{"compound": "Ti–As pair (neutral atoms, isolated)", "system": "spin treatment: unrestricted, state: lowest found", "method": "scalar-relativistic CCSD(T)", "remark": "less sure, as one determinant describes the pair poorly; unlike r2SCAN's", "net number of unpaired electrons at 1.6 Å": 1}
{"compound": "non-crystalline Ga₂O₃", "system": "Ga atom (bonded to 5 O; 3.40 Å from the defect) at interstitial H (charge -1; as a hydroxyl; nearest metals Ga at 2.4 Å, Ga at 2.4 Å, Ga at 2.8 Å, Ga at 3.2 Å and Ga at 3.4 Å)", "method": "HSE06 on r2SCAN geometries", "remark": "such values missed their lab check; a learned potential made the glass; metals trap two of the electrons, and in HSE06 such forms are almost never as stable as charge +1; includes a lasting rearrangement of the glass", "quadrupole interaction constant C_Q of the ⁷¹Ga nucleus [MHz]": -24.2}
{"compound": "gas-phase dissociative ionization e⁻ + OsMe3 → OsMe2⁺ + CH3 + 2 e⁻", "method": "r2SCAN-D4//ωB97X-D3(BJ)", "remark": "not checked against measurements", "0 K thermochemical threshold energy [eV]": 9.98}
{"compound": "gaseous WF3(NH2)⁺", "system": "doublet, cation of: amidotrifluorotungsten", "method": "ωB97X-D3(BJ)", "zero-point energy [eV]": 0.888, "lowest harmonic frequency [cm-1]": 68, "highest harmonic frequency ω_max [cm-1]": 3562}
{"compound": "ethylenediamine-promoted hydrolytic cleavage of the Si–N bond of Si(NHSiH₃)₃-NH₂ (a cluster representing silicon nitride) in water", "system": "3 additional explicit water molecules, 1 M etchant, associative mechanism", "method": "r2SCAN-D4/SMD//B3LYP-D4", "remark": "this method missed its lab check; the change with temperature is unreliable; ωB97M-V's Si-N barriers are far below those from measured etch rates", "base-10 logarithm of the per-bond Eyring rate in s⁻¹ at 80 °C and an etchant concentration of 1 mol L⁻¹": 3.0}
{"compound": "beta-Si₃N₄", "space_group": "P6₃/m, hexagonal", "system": "Mg-for-Si substitution complexed with a missing N atom, N site type: 3 × Si at mean 1.73 Å, spin polarization 0 μB at q = -1 and 1 μB at q = -2", "method": "DD-r2SCAN", "remark": "from an extrapolated curve; such barriers missed their lab check, and real ones can be far lower", "classical barrier to electron trapping by the defect in charge state -1, from configuration-coordinate curves [eV]": 0.29}
{"compound": "the reaction COH* → OH* + C* on Rh(111)", "method": "non-spin-polarized r2SCAN+rVV10//rev-vdW-DF2 in VASP", "remark": "the same calculation in rev-vdW-DF2 missed its lab check; these minima needn't be the lowest", "ΔE‡_fwd relative to the local minimum adjoining the TS on the reactant side [eV]": 1.693, "ETS − E(local minimum just after the TS) [eV]": 1.104}
{"compound": "amorphous InGaZnO4 of low density (5.53 g/cm³)", "system": "O atom (neighbours Ga at 1.80 Å (which has 4 O), Zn at 1.95 Å (4 O), In at 2.08 Å (3 O); 1.72 Å from the defect) at an O vacancy (charge 0; the missing O was bonded to 3 In and 1 Ga; nearest metals In at 2.2 Å, Ga at 2.2 Å, In at 2.4 Å, In at 2.8 Å and In at 3.0 Å), 1 eV broadening, energy scale calibrated to ZnO's measured peak", "method": "LAK with a full core hole on r2SCAN geometries", "remark": "not checked against measurements; a learned potential made the glass", "O K-edge absorption intensity at the top of peak 1 of 2 (as a cross section) [Mb]": 1.13, "maximum cross-section σ_max of O K-edge absorption peak 2 of 2 [Mb]": 0.54}
{"compound": "interstitial Rh atom in amorphous hydrogenated silicon nitride, a-SiN:H, containing 20 at.% H", "system": "ground-state site in each structural model, averaged over models", "method": "HSE06 on r2SCAN geometries", "remark": "not checked against measurements; the glass is a bond-switching model; the guest binds to a flaw of the glass in some cells; inside a band", "ε(+3/+2) − Ev [eV]": -0.01}
{"compound": "Al", "space_group": "Fm3̄m, cubic", "system": "substitutional V on the Al site at the 1/2⟨110⟩ edge dislocation, Burgers vector b = 1/2⟨110⟩, ξ = ⟨112⟩, glide on (111), linear defect density of 1 per 9.8 Å", "method": "DFT-PBEsol", "shortest interatomic distance to V at the core [Å]": 2.67, "net charge of V at the dislocation core from Löwdin population analysis [e]": 0.46, "core-centre distance of the minimum-energy site [Å]": 4.7, "percentage excess in Voronoi volume at its preferred site in the pristine core [%]": -2.4}
{"compound": "Cu self-diffusion along the Σ3 (111)[1-10] symmetric tilt grain boundary in fcc Cu", "method": "DFT-r2SCAN", "remark": "this method missed its lab check", "formation energy of a Cu vacancy, E_f^vac [eV]": 1.17, "SIA formation energy of Cu [eV]": 3.47}
{"compound": "alpha-GaN", "system": "Si-for-Ga substitution complexed with a native N interstitial, charge 0, Cs symmetry, local vibrational mode: the 11th highest of 11, in a phonon gap", "method": "DFT-r2SCAN", "fractional contribution to the mode's kinetic energy from the larger contributor of 2 nitrogen atoms 1.79 Å from the defect's silicon": 0.03, "KE(N)/KE(mode) for N at 1.79 Å from defect Si (lower ratio of 2 such atoms)": 0.03, "vibration angle of the defect's Si atom with respect to the c-axis [°]": 48}
{"compound": "hydrogen interstitial in a-In₂O₃", "system": "charge +1, H bonded to an O whose In neighbours lie at 2.10 and 2.27 Å, next O at 1.74 Å from the H", "method": "DFT-r2SCAN", "remark": "a learned potential made the glass; this method's wavenumbers just missed their lab check", "ν_O-H (harmonic) [cm-1]": 3349, "O–H bond distance [Å]": 0.981, "Bader charge of H [e]": 0.59}
{"compound": "hydroxylated (1̄11) surface of monoclinic HfO₂ with 2.3 terminal OH/nm² and 2.3 bridging OH/nm²", "system": "band of the O-H stretch of OH bonded to Hf (one mode per cell) at the reacting site before the step O-H* + SiMe3Cl → O-SiMe3* + HCl, supercell cross-section 1.3 nm²", "method": "r2SCAN+rVV10", "mean length of the bonds involved in the stretch [Å]": 0.961, "Cartesian force constant of the bonded pair projected onto the bond axis [eV/Å²]": 49.7}
{"compound": "CH2C(CH)CH2 adsorbed on Si-terminated tetragonal WSi2(112)", "method": "rev-vdW-DF2", "shortest C-Si distance (adsorbate C, surface Si) [Å]": 1.85, "shortest C-W distance (adsorbate C, surface W) [Å]": 2.47, "longest C-H bond length in the adsorbate [Å]": 1.10, "longest C-C bond length in the adsorbate [Å]": 1.48}
{"compound": "bare Ru(0001) surface", "system": "ordered monolayer of the carboxylic acid C5H10O2 (R-COOH → RCOO* + ½ H2, R = butyl)", "method": "rev-vdW-DF2", "remark": "not checked against measurements; a small difference, which magnifies errors", "energy change per molecule added on taking the packing density from 3.97 to 4.54 per nm² (negative if energy is released) [eV]": -2.7, "energy change per molecule added on taking the packing density from 4.54 to 5.29 per nm² (negative if energy is released) [eV]": -0.6}
{"compound": "gas-phase proton-transfer reaction SiCl₄ + CH₃OH → SiCl₃OCH₃ + HCl", "method": "transition-state theory with Eckart tunneling on ωB97M-V//ωB97X-D3(BJ)", "remark": "this method missed its lab check on rates", "log10 of the high-pressure-limit rate constant (cm³ molecule⁻¹ s⁻¹) at 100 °C": -23.5, "log10 of the high-pressure-limit rate constant (cm³ molecule⁻¹ s⁻¹) at 200 °C": -21.5, "log10 of the high-pressure-limit rate constant (cm³ molecule⁻¹ s⁻¹) at 300 °C": -20.1, "log10 of the high-pressure-limit rate constant (cm³ molecule⁻¹ s⁻¹) at 400 °C": -19.2}
{"compound": "AlCl₃ on the unpassivated (101̄0) face of wurtzite ZnO", "system": "adsorbed as the whole molecule, 0.75 per square nanometre", "method": "RPA@PBEsol//r2SCAN+rVV10", "remark": "not checked against measurements; counts from the monomer, though the vapour can be largely dimers", "adsorption energy, defined as E(adsorbate/surface) − E(surface) − E(free adsorbate) [eV]": -3.31}
{"compound": "gaseous TaCl4(NEtMe)", "system": "name: tetrachloro(ethylmethylamido)tantalum", "method": "r2SCAN-D4//ωB97X-D3(BJ)", "remark": "not checked against measurements", "vertical ionization potential [eV]": 9.24, "VEA [eV]": 1.48, "adiabatic electron affinity Eea [eV]": 1.78, "VDE of the anion [eV]": 2.14}
{"compound": "rutile SnO₂", "space_group": "P4₂/mnm, tetragonal", "system": "Sc-for-Sn substitution, -1 charge state, excluding phonon scattering by free carriers, isotropic average", "method": "r2SCAN + T-matrix and Boltzmann transport", "remark": "this method missed its lab check on dopants that give free carriers; the defect's scattering is probably a little low", "lattice thermal conductivity at room temperature for a defect concentration of 1 × 10¹⁷ cm⁻³ [W m-1 K-1]": 47.1, "300 K lattice thermal conductivity at a defect density of 1E18 cm-3 [W m-1 K-1]": 47.1, "lattice thermal conductivity (LTC) with 1 × 10^19 defects/cm^3 at room temperature [W m-1 K-1]": 46.5, "lattice thermal conductivity at room temperature for a defect concentration of 1 × 10²⁰ cm⁻³ [W m-1 K-1]": 42.0, "phonon heat conductivity for 1 × 10²¹ defects per cubic centimeter at room temperature [W m-1 K-1]": 26.4}
{"compound": "single Ru atom adsorbed on the pristine β-Mo₂N(001) surface", "method": "transition-state theory on rev-vdW-DF2", "remark": "the same calculation in r2SCAN+rVV10 missed its lab check on barriers", "per-path rate constant for hopping in the lowest-barrier direction at 25 °C [s⁻¹]": 0.0055, "per-path rate constant for hopping in the lowest-barrier direction at 100 °C [s⁻¹]": 4.5, "per-path rate constant for hopping in the lowest-barrier direction at 250 °C [s⁻¹]": 9300, "per-path rate constant for hopping in the lowest-barrier direction at 400 °C [s⁻¹]": 640000}
{"compound": "AlF₃ in the amorphous phase", "system": "reaction Al* + 3 F* + 2 HCl(g) → Al vacancy + AlFCl2(g) + 2 HF(g) at a top Al atom (originally bonded to 5 F), 1.39 nm^2 surface supercell", "method": "RPBE//r2SCAN+rVV10", "remark": "r2SCAN+rVV10 missed its lab check on which materials etch; one site of one small amorphous model", "energy of the overall reaction per atom removed [eV]": 2.83}
{"compound": "amorphous SiO₂ with 4.1 OH/nm²", "system": "band of the antisymmetric Si-O stretch of O bonded to two Si (the higher in wavenumber of 2 such; one mode per cell) at the reacting site after the step O-H* + O-SiH3* → (O)2SiH2* + H2 (earlier: SiH3(NiPr2) binds at O-H and loses NiPr2 as HNiPr2), supercell cross-section 1.5 nm²", "method": "r2SCAN+rVV10", "remark": "not checked against measurements; one small patch, and a learned potential made the glass; the product may have lower forms", "per-cell infrared absorption intensity for light polarized normal to the surface [km/mol]": 150}
{"compound": "3C-SiC:Al (F-43m, [Al] = 1.5×10²¹ cm⁻³, 3.12% of Si sites)", "system": "neutral dopants in a periodic supercell, undoped r2SCAN lattice parameters, without SOC", "method": "LAK on r2SCAN geometries", "remark": "not checked against measurements", "hole Fermi energy (Ev − EF) with the acceptors replaced by host atoms and their holes compensated by jellium [eV]": 0.162}
{"compound": "Ar–Bi pair (neutral atoms, isolated)", "system": "zero of energy at infinitely separated atoms, lowest electronic state obtained", "method": "scalar-relativistic Hartree-Fock", "remark": "not checked against measurements; lacks spin-orbit coupling, which matters here", "interaction energy at a separation of 1.6 Å [eV]": 23.80, "interaction energy at a separation of 1.8 Å [eV]": 12.49, "interaction energy at a separation of 2 Å [eV]": 7.037, "interaction energy at a separation of 2.2 Å [eV]": 4.400, "interaction energy at a separation of 2.4 Å [eV]": 2.962, "interaction energy at a separation of 2.6 Å [eV]": 1.766}
{"compound": "V_O in amorphous In-Ga-Zn-O (In:Ga:Zn = 4:2:3 at. ratio)", "system": "168-atom cell, configuration 6", "method": "DD-PBE0 + transition-state theory with r2SCAN prefactors", "remark": "a learned potential made the glass; not checked against measurements; corrected for the glass's own relaxation", "activation energy of diffusion for the defect in the +2 charge state, 100–400 °C [eV]": 1.24, "base-10 logarithm of the diffusivity prefactor D0 in cm²/s in the +2 charge state, 100–400 °C": -0.8}
{"compound": "SiH3(NiPr2) adsorbed on bare Mo(110)", "system": "coverage 0.89 per nm², intact", "method": "r2SCAN+rVV10", "remark": "this method missed its lab check; at best metastable, as a reacted form is lower in r2SCAN+rVV10", "adsorption energy, defined as E(adsorbate/surface) − E(surface) − E(free adsorbate) [eV]": -3.18}
{"compound": "gas-phase reaction AlHI2 → AlI + HI", "method": "optB88-vdW//PBE0-D3(BJ)", "remark": "the same calculation in ωB97M-V missed its lab check on main-group barriers", "ΔH‡(298 K), single step [kJ mol⁻¹]": 198.6}
{"compound": "gaseous GeF4(thf)", "system": "name: tetrafluoro(tetrahydrofuran)germanium", "method": "ωB97M-V//ωB97X-D3(BJ)", "remark": "not checked against measurements", "vertical ionization potential [eV]": 11.29, "adiabatic ionization potential (cation consists of loosely bound fragments) [eV]": 9.65, "adiabatic electron affinity (optimised anion fragmented but still loosely held together) [eV]": 1.24, "VDE (anion optimizes to a loose complex of fragments) [eV]": 4.04}
{"compound": "3C-SiC", "space_group": "F-43m", "system": "La on Si's site, charge -1, no free-carrier scattering, 1e20 defects/cm³, 300 K, relaxation-time approximation", "method": "PBEsol (partly with r2SCAN force constants) + T-matrix and Boltzmann transport", "remark": "the same calculation in r2SCAN missed its lab check on dopants that give free carriers; the defect's scattering is probably a little low; may not be converged in the phonon mesh; from a small supercell, whose images affect the defect strongly", "cut-off frequency below which phonon modes account for 50% of the lattice heat conduction [THz]": 5.9, "phonon mean free path (MFP) at which cumulative κ reaches 50% of the total [nm]": 91}
{"compound": "gas-phase reaction SiH3(NsBu2) → SiH(NsBu2) + H2", "method": "transition-state theory on PBE0-D3(BJ)", "remark": "not checked against measurements", "log10[k∞(200 °C)/s⁻¹]": -13.2, "log10[k∞(300 °C)/s⁻¹]": -8.6, "log10[k∞(400 °C)/s⁻¹]": -5.3}
{"compound": "gas-phase dissociative ionization e⁻ + SnMe2F → SnMe2 + F⁺ + 2 e⁻", "method": "PBE0-D3(BJ)//ωB97X-D3(BJ)", "remark": "not checked against measurements", "0 K thermochemical threshold energy [eV]": 21.43}